First-principles data

According to r2SCAN+SOC, the (11-20) facet of WB2 [R-3m] (11.7 Å film) has a γ_surf of 3.55 J/m^2. According to SevenNet-0 (machine-learned potential), Nb4VSn2 [R-3m] has a formation energy of -0.01 eV per atom. According to PBEsol, Au4Ni5 [I4/mmm] has a net magnetic moment μ of 0.21 μB per atom. At the HISS level, NpY3Sb4 [Pm-3m] (remark: doubtful: it includes the strain energy of another functional's geometry) shows an energy relative to the composition-weighted average of NpSb and YSb in their Fm-3m forms of -1.069 meV/atom. According to LDA, the (100) facet of NiThSi [I4_1md] (8.1 Å film) (remark: doubtful: it includes the strain energy of another functional's geometry) has a γ_surf of 1.89 J/m^2. At the vdW-DF-C09 level, a S(Mo)⁰ center in MoNbS2Se2 [P-6m2] (24-atom cell) shows a mean density of states in a window of roughly ±0.4 eV centred on EF of 0.534 states/eV per atom. According to PBEsol, a V(O)⁰ center (site 1 of 2) in InScO3 [R3] (40-atom cell, from the pure elements) has a formation enthalpy of 4.96 eV. According to LAK, FeBiScMnO6 [R3] (remark: doubtful: it includes the strain energy of another functional's geometry) has a formation energy of -2.16 eV per atom.